Calculated properties

## monoclinic ZrO2(-111) hydroxylated to 4.5 bridged OH groups/nm², S atom (in OS; bonded to O, and to 2 O of the surface) of reacted SOCl2 (split into OS (on O and Zr), HCl (with H from the slab, on Zr) and Cl (on Zr)), coverage 0.75 per nm²
HSE06 ΔSCF on r²SCAN+rVV10 geometries results
remark: not checked against measurements; other products may be lower
S 2p3/2 CLS (ref. S bonded to O and 2 Cl in SOCl2 gas): -2.10 eV